non-crystalline InGaZnO$_{4}$, O atom (bonded to 3 In and 1 Ga; 2.55 Å from the defect) at interstitial H (charge +1; as a hydroxyl; nearest metals In at 2.4 Å, Zn at 2.5 Å, Zn at 2.6 Å, In at 2.6 Å and Ga at 2.7 Å) / HSE06 on r²SCAN geometries (remark: such values missed their lab check; a learned potential made the glass) / ¹⁷O quadrupolar coupling constant C_Q: 3.87 MHz